CaAl2O4 (space group P21) | derived from HSE06, and from the study of self-trapping (r2SCAN, with the carrier's self-interaction removed), with any spin-orbit correction | calculated separation of the self-trapped hole level from the CBM (any SOC correction included in the gap) 3.45 eV
BaCsI3 (space group Pnma) | derived from HSE06, and from the study of self-trapping (r2SCAN+rVV10, with the carrier's self-interaction removed), with any spin-orbit correction | calculated separation of the self-trapped hole level from the CBM (any SOC correction included in the gap) 2.73 eV
Cd2Ta2O7 (space group C2/m) | derived from HSE06, and from the study of self-trapping (r2SCAN, with the carrier's self-interaction removed), with any spin-orbit correction | calculated separation of the self-trapped hole level from the CBM (any SOC correction included in the gap) 3.82 eV
BaCl5Y (space group C2/c) | derived from HSE06, and from the study of self-trapping (r2SCAN, with the carrier's self-interaction removed), with any spin-orbit correction | calculated separation of the self-trapped hole level from the CBM (any SOC correction included in the gap) 2.91 eV